Formula  Symmetry  Theory  Remark  Total energy with respect to the Fd-3m structure [meV/atom]
MgAl2O4  R3m  SCAN  doubtful: it includes the strain energy of another functional's geometry  47.13
Cu2In  Cmcm  PBEsol+D3  doubtful: it includes the strain energy of another functional's geometry  36.30